At the r2SCAN+rVV10 level, the reaction OH* + OctPO3H2 → C8H18O3P* + H2O (OctPO3H2 = octylphosphonic acid) on a-SiO2 with a surface OH coverage of 4.1 per nm² (lateral cell area: 2.90 nm²) (remark: one patch of a glass that a learned potential made; the slab has a lower form) shows a transition-state Bader charge of the reacting Si atom of 3.35 e and a transition-state Bader charge of the reacting H atom of 0.66 e.
At the r2SCAN level, a Ga atom (bonded to 4 O; 3.53 Å from the defect) at an O vacancy holding one H (charge +1; as H on metal; the missing O was bonded to 2 In and 1 Ga; nearest metals Ga at 1.8 Å, In at 2.0 Å, In at 2.4 Å, Zn at 3.2 Å and Zn at 3.3 Å) in amorphous phase of InGaZnO4 (3 K/ps quench) (remark: not checked against measurements; a learned potential made the glass; without the cell's charged background, about 0.2 eV higher per unit of positive charge; with the core hole its sign may differ) shows a Ga 1s XPS binding energy shift (initial-state approximation) referenced to the mean of all Ga sites in the defect-free film of 0.30 eV and a defect-induced initial-state shift in the Ga 1s binding energy of the same atom of 0.07 eV.
At the LAK on r2SCAN geometries level, a Ga atom (bonded to 5 O at 1.80 to 2.34 Å) in amorphous InGaO_x (In/Ga = 1/2) (melt-quench model no. 2, without defects) (remark: such values missed their lab check; a learned potential made the glass; the sign means little, as η is near 1) shows a C_Q(⁷¹Ga) of 24.1 MHz.
At the optB88-vdW//rev-vdW-DF2 level, the elementary step CH2CH2CHC* + * → CHCH2CHC* + H* on Ru(0001) (remark: the same calculation in rev-vdW-DF2 missed its lab check) shows an activation energy (Ea) relative to the adsorbed reactant state of 0.45 eV.